Computed values

Crystal  Space group  Theory  Remark  Result
PtBaSe  P63/mmc  PET-OMAD-S (machine-learned potential)  -  K_0 69 GPa
Sn2Os3Nb2  R3m  MACE-MPA-0 (machine-learned potential)  -  Hill shear modulus 66.10 GPa; aggregate Young's modulus Y (VRH) 180.3 GPa; elastic tensor component C11 330.4 GPa; elastic tensor component C12 189.1 GPa; elastic tensor component C13 156.2 GPa; elastic tensor component C33 325.3 GPa
Al2GeSi  Cm  PET-MAD-S 1.6 (machine-learned potential)  -  volume per atom 17.3 Å3/atom
Sr2MnTeO6  Fm-3m  HSE06 hybrid DFT  not the ground state  largest on-site spin moment 4.369 μB